DFT results

formula	space group	case	method	result
Na5Cu7O6	Immm	-	HSE	ΔH_f -0.93 eV per atom
rhombohedral Ni2Ge3O8	R-3m, #166	temperature: 300	r²SCAN+U	four-phonon scattering fraction for heat-carrying modes at 300 K from the Boltzmann transport equation with r2SCAN+U 2.5 %; mean free path at which the normalized cumulative κ_ph reaches 0.5 at 300 K in r²SCAN+U BTE calculations 64.8 nm; enhancement of lattice thermal conductivity by isotopic purification at 300 K (r2SCAN+U) 2.6 %
monoclinic CH2O2F2·HF	P21, #4	-	r²SCAN+rVV10	cell volume per atom 8.8 Å³ per atom
monoclinic Ac2Si2O7	P21/c, #14	-	r²SCAN	ΔH_f -3.51 eV per atom
LiCuAl7O14H5	R3m	-	r²SCAN	ΔH_f -2.51 eV per atom
cubic HgAu3	Pm-3m, #221	(221) surface	GGA-PBEsol	E_vac − E_F 4.86 eV
monoclinic HfSe3	P21/m, #11	-	rev-vdW-DF2	cell volume per atom 23.4 Å³ per atom
orthorhombic V3Nb3O8	Pmn21, #31	-	r²SCAN+U	cell volume per atom 11.2 Å³ per atom